At the r2SCAN-D4//ωB97X-D3(BJ) level, the gas-phase reaction Ru(EtCp)2 + C6H5OH → Ru(OC6H5)(EtCp) + EtCpH (second reactant: a molecular model of a phenolic hydroxyl; surface modeled: an oxidised carbon mask, or a resist; EtCpH: 1-ethylcyclopentadiene) (remark: not checked against measurements; the new group bends back onto the metal, which a surface may not allow) shows a molar reaction enthalpy Δ_rH at T = 298 K of 206.9 kJ mol⁻¹.
According to rev-vdW-DF2//PBE0-D3(BJ), the gas-phase reaction Ru(acac)2(CO)2 → Ru(acac)(CO)2 + acac (acac: acetylacetonate) (remark: not checked against measurements) has an enthalpy change for the reaction at 298 K of 331.8 kJ mol⁻¹.
According to PW6B95-D3(BJ)//ωB97X-D3(BJ), the gas-phase reaction CoCp(CO) + Si(OH)(OSiH3)3 → CoH(OSi(OSiH3)3)Cp(CO) (second reactant: a molecular model of a lone silanol; surface modeled: silica) (remark: not checked against measurements) has a molar reaction enthalpy Δ_rH at T = 298 K of 14.9 kJ mol⁻¹.
According to PBE0-D3(BJ)//ωB97X-D3(BJ), the gas-phase protolysis Al(N(CH3)2)3 + CH3OH → Al(N(CH3)2)2(CH3O) + HN(CH3)2 has a molar reaction enthalpy Δ_rH at T = 298 K of -45.5 kJ mol⁻¹.
According to RPBE//PBE0-D3(BJ), the gas-phase reaction Al(C2H5)I2 → Al(C2H5)I + I (remark: not checked against measurements) has an enthalpy change for the reaction at 298 K of 300.2 kJ mol⁻¹.
According to PBE0-D3(BJ), the gas-phase reaction Ge(NEtMe)4 + H2O → Ge(NEtMe)3(OH) + HNEtMe (remark: not checked against measurements) has a ΔH(298 K) of reaction of -17.3 kJ mol⁻¹ and a reaction entropy at 298 K and 1 bar of 61 J/(mol K).
At the CCSD(T)//PBE0-D3(BJ) level, the gas-phase reaction AlH2(hmds) → AlH + SiMe3(NHSiMe3) (hmds: bis(trimethylsilyl)amido) (remark: not checked against measurements) shows a ΔH(298 K) of reaction of 211.6 kJ mol⁻¹.
According to r2SCAN-D4//ωB97X-D3(BJ), the gas-phase reaction MoOCl4 + Si(OH)(OSiH3)3 → Mo(OSi(OSiH3)3)(OH)Cl4 (second reactant: a molecular model of a lone silanol; surface modeled: silica) (remark: not checked against measurements) has a molar reaction enthalpy Δ_rH at T = 298 K of 2.8 kJ mol⁻¹.
At the CCSD(T)//PBE0-D3(BJ) level, the gas-phase reaction SnCl4 + H2O → SnCl3(OH) + HCl (remark: not checked against measurements) shows a ΔH(298 K) of reaction of 53.2 kJ mol⁻¹.
According to r2SCAN-D4//PBE0-D3(BJ), the gas-phase reaction ZrCp2Me2 + NH3 → ZrCp2Me(NH2) + CH4 (remark: not checked against measurements) has a ΔH(298 K) of reaction of -110.5 kJ mol⁻¹.
At the ωB97M-V//ωB97X-D3(BJ) level, the gas-phase ligand exchange RuF5 + AlCl3 → RuClF4 + AlCl2F (remark: not checked against measurements) shows a molar reaction enthalpy Δ_rH at T = 298 K of -83.4 kJ mol⁻¹, a ΔG of reaction at 100 °C and 1 bar of -85.7 kJ mol⁻¹, a ΔG of reaction at 200 °C and 1 bar of -86.4 kJ mol⁻¹, a ΔG of reaction at 300 °C and 1 bar of -87.1 kJ mol⁻¹ and a ΔG of reaction at 400 °C and 1 bar of -87.9 kJ mol⁻¹.
At the ωB97M-V//PBE0-D3(BJ) level, the gas-phase reaction GaH2(NEtMe) → GaH2(NHMe) + C2H4 (remark: not checked against measurements) shows a ΔH(298 K) of reaction of 77.1 kJ mol⁻¹, a free energy change ΔG for the reaction at 298 K, 1 bar of 30 kJ mol⁻¹, a free energy change ΔG for the reaction at 500 K, 1 bar of -3 kJ mol⁻¹ and a free energy change ΔG for the reaction at 700 K, 1 bar of -35 kJ mol⁻¹.
According to CCSD(T)//PBE0-D3(BJ), the gas-phase reaction cymene → cyclo[C(C(CH3)2)CHCHC(CH3)CHCH] + H (cymene: p-cymene) (remark: not checked against measurements) has an enthalpy change for the reaction at 298 K of 364.9 kJ mol⁻¹.
At the ωB97M-V//ωB97X-D3(BJ) level, the abstraction Ga(C2H5)3(g) + H(g) → Ga(C2H4)(C2H5)2(g) + H2(g) shows a molar reaction enthalpy Δ_rH at T = 298 K of -59.0 kJ mol⁻¹, a ΔG of reaction at 100 °C and 1 bar of -64.7 kJ mol⁻¹, a ΔG of reaction at 200 °C and 1 bar of -67.0 kJ mol⁻¹, a ΔG of reaction at 300 °C and 1 bar of -69.6 kJ mol⁻¹ and a ΔG of reaction at 400 °C and 1 bar of -72.3 kJ mol⁻¹.
According to r2SCAN-D4//PBE0-D3(BJ), the gas-phase reaction Si2H6 → 2 SiH3 (remark: not checked against measurements) has an enthalpy change for the reaction at 298 K of 297.3 kJ mol⁻¹.
According to r2SCAN+rVV10//PBE0-D3(BJ), the gas-phase reaction Al(CH3)2I → Al(CH3)2 + I (remark: not checked against measurements) has an enthalpy change for the reaction at 298 K of 354.0 kJ mol⁻¹.
According to ωB97M-V//ωB97X-D3(BJ), the gas-phase oxidative addition Cu(hfac) + H2 → CuH2(hfac) (hfac: hexafluoroacetylacetonate) (remark: this method missed its lab check on transition metals' reaction enthalpies; a species has a lower, rearranged form; a species is a high-lying triplet, not what would really form) has a molar reaction enthalpy Δ_rH at T = 298 K of 278.5 kJ mol⁻¹, a ΔG of reaction at 100 °C and 1 bar of 311.1 kJ mol⁻¹, a ΔG of reaction at 200 °C and 1 bar of 320.0 kJ mol⁻¹, a ΔG of reaction at 300 °C and 1 bar of 328.8 kJ mol⁻¹ and a ΔG of reaction at 400 °C and 1 bar of 337.5 kJ mol⁻¹.
At the PBE0-D3(BJ)//ωB97X-D3(BJ) level, the gas-phase silylation Ni(CH2CHCH2)Cp + SiH4 → Ni(CH2CHCH2)(SiH3) + CpH (remark: not checked against measurements) shows a molar reaction enthalpy Δ_rH at T = 298 K of 160.2 kJ mol⁻¹.
According to optB88-vdW//PBE0-D3(BJ), the gas-phase reaction AlH(CH3)Br → Al(CH3) + HBr (remark: the same calculation in ωB97M-V missed its lab check) has an enthalpy change for the reaction at 298 K of 262.5 kJ mol⁻¹.
At the r2SCAN-D4//ωB97X-D3(BJ) level, the gas-phase silylation SiH2Cl2 + Si2H6 → SiH3SiHCl2 + SiH4 (remark: not checked against measurements) shows a molar reaction enthalpy Δ_rH at T = 298 K of 1.0 kJ mol⁻¹.
According to r2SCAN-D4//ωB97X-D3(BJ), the reaction of TiI4 with SiH4 to form Ti(SiH3)I3 and HI in the gas phase (remark: not checked against measurements) has a molar reaction enthalpy Δ_rH at T = 298 K of 167.9 kJ mol⁻¹.
At the CCSD(T)//ωB97X-D3(BJ) level, the oxidative addition PtCl2(CO)(g) + SiH2Cl2(g) → PtH(SiHCl2)Cl2(CO)(g) (remark: the same calculation in ωB97M-V missed its lab check on transition metals' reaction enthalpies; a species has a lower, rearranged form) shows a molar reaction enthalpy Δ_rH at T = 298 K of -133.1 kJ mol⁻¹.
At the r2SCAN-D4//ωB97X-D3(BJ) level, the oxidative addition Co(CO)3(g) + Si2H6(g) → Co(SiH3)2(CO)3(g) (remark: the same calculation in ωB97M-V missed its lab check on transition metals' reaction enthalpies; the bond is only partly broken in the product) shows a molar reaction enthalpy Δ_rH at T = 298 K of -88.4 kJ mol⁻¹.
According to r2SCAN-D4//PBE0-D3(BJ), the gas-phase reaction Hf(iPr)4 → HfH(iPr)3 + propene (remark: not checked against measurements) has a ΔH(298 K) of reaction of 110.4 kJ mol⁻¹.